First-principles data

formula & symmetry & measured & theory & result \\
\hline
Cd4Hg2STe5 & #156 & - & r²SCAN & lattice parameter a 4.570 Å; lattice parameter c 22.34 Å; ρ_calc 6.252 g/cc; mean NN distance 2.766 Å \\
SZO & #148 & SrZrO3 (Pnma): thermal conductivity 0.0226 W/(cm K) (ceramic, 298.2 K, 88% dense) & r²SCAN & lowest ω_opt(Γ) (< 0 if imaginary) 133.3 cm-1; directionally averaged lattice thermal conductivity κL at 300 K 7.283 W/mK; lattice contribution to the thermal conductivity normal to the c axis at 300 K 7.783 W/mK; κl,avg (300 K, no isotope scattering) 7.315 W/mK \\